Computed values

## NbNi (space group Pmma)
r²SCAN+rVV10 results
density: 9.02 g/cm³
energy above competing phases: 91 meV/atom
cohesive energy: 5.97 eV/atom
states at Fermi level: 0.81 per eV per atom

## Ti2TlC (space group P63/mmc)
DFT (PBEsol) results
density: 8.69 g/cm³
energy above competing phases: -46 meV/atom
states at Fermi level: 0.29 per eV per atom
measured: density = 8.63 g/cm³ (theoretical density from lattice parameters)

## Zn₁₆IrSi₁₅O₄₈ (space group P1)
r2SCAN meta-GGA results
density: 4.51 g/cm³
energy above competing phases: 71 meV/atom
cohesive energy: 5.30 eV/atom

## antifluorite Li₂Se (space group Fm3̄m)
r²SCAN+rVV10 results
density: 2.91 g/cm³
energy above competing phases: -328 meV/atom
cohesive energy: 3.40 eV/atom
measured: density = 2.91 g/cm³, cohesive energy = 224 kcal/mol (298 K)

## Fe₅Pt₃ (space group Cmmm)
r2SCAN meta-GGA results
density: 13.23 g/cm³
energy above competing phases: 32 meV/atom
cohesive energy: 5.28 eV/atom
states at Fermi level: 0.56 per eV per atom

## Sc₈C₄N (space group C2/m)
r2SCAN meta-GGA results
density: 3.39 g/cm³
cohesive energy: 6.01 eV/atom
states at Fermi level: 0.254 per eV per atom

## Hf₁₅TiO₃₂ (space group Im3̄m)
r2SCAN meta-GGA results
density: 10.59 g/cm³
energy above competing phases: 98 meV/atom

## HfZr₄C₅ (space group R3̄m)
r2SCAN meta-GGA results
density: 7.73 g/cm³
energy above competing phases: 2 meV/atom
cohesive energy: 7.74 eV/atom
states at Fermi level: 0.13 per eV per atom

## Zr4AsTe5 (space group C2/m)
r2SCAN meta-GGA results
density: 6.45 g/cm³
energy above competing phases: 27 meV/atom
cohesive energy: 4.80 eV/atom
states at Fermi level: 0.36 per eV per atom

## Rb₂PtC₂ (space group P3̄m1)
r2SCAN meta-GGA results
density: 4.93 g/cm³
energy above competing phases: -50 meV/atom
cohesive energy: 4.64 eV/atom

## Ca₂₄Co₅ScO₃₆ (space group P3̄)
r²SCAN+U results
density: 3.86 g/cm³
energy above competing phases: 49 meV/atom
states at Fermi level: 0.25 per eV per atom

## CaNiSi₂O₆ clinopyroxene
r²SCAN+U+rVV10 results
density: 3.85 g/cm³
energy above competing phases: -21 meV/atom

## Cs2ZrO3 (space group Cmcm)
r²SCAN+rVV10 results
density: 5.27 g/cm³
energy above competing phases: -82 meV/atom
cohesive energy: 5.41 eV/atom
measured: density = 5.2 g/cm³ (orthorhombic, theoretical (X-ray) density)

## Pa₃Ni₄Si₄ (space group Immm)
r2SCAN meta-GGA results
density: 9.63 g/cm³
energy above competing phases: -11 meV/atom
cohesive energy: 5.89 eV/atom
states at Fermi level: 0.76 per eV per atom

## Cu₆ScO₈ (space group Fm3̄m)
r2SCAN meta-GGA results
density: 4.90 g/cm³
energy above competing phases: 18 meV/atom
cohesive energy: 4.58 eV/atom
states at Fermi level: 0.10 per eV per atom

## CaNi₂Al (space group Pmma)
r2SCAN meta-GGA results
density: 4.55 g/cm³
energy above competing phases: 107 meV/atom
cohesive energy: 4.04 eV/atom
states at Fermi level: 0.67 per eV per atom

## Zr₂Co₂₁B₆ (space group Fm3̄m)
r2SCAN meta-GGA results
density: 8.42 g/cm³
cohesive energy: 5.27 eV/atom
states at Fermi level: 0.91 per eV per atom

## Sr₂V₃O₉ (space group Cc)
r²SCAN+U results
density: 4.23 g/cm³
energy above competing phases: -6 meV/atom

## 3R-AgScO₂
r2SCAN meta-GGA results
density: 5.57 g/cm³
energy above competing phases: -31 meV/atom
cohesive energy: 5.63 eV/atom

## Ga₄As₃P (space group P4̄3m)
r2SCAN meta-GGA results
density: 5.03 g/cm³
energy above competing phases: 5 meV/atom
cohesive energy: 3.39 eV/atom

## Cu₄MnTe₄ (space group C2/m)
r2SCAN meta-GGA results
density: 6.74 g/cm³
energy above competing phases: 48 meV/atom
cohesive energy: 3.25 eV/atom
states at Fermi level: 0.43 per eV per atom

## Ca₄TiN₄ (space group P1̄)
r²SCAN+rVV10 results
density: 3.14 g/cm³
energy above competing phases: -51 meV/atom
cohesive energy: 5.07 eV/atom

## δ-TiN
r2SCAN meta-GGA results
density: 5.42 g/cm³
energy above competing phases: -67 meV/atom
cohesive energy: 6.68 eV/atom
states at Fermi level: 0.41 per eV per atom
measured: density = 5.4 g/cm³ (cubic, 293 K), cohesive energy = 6.6 eV per atom (NaCl type)

## CdIn₄P₄S (space group R3m)
r²SCAN+rVV10 results
density: 4.75 g/cm³
energy above competing phases: 8 meV/atom
cohesive energy: 3.35 eV/atom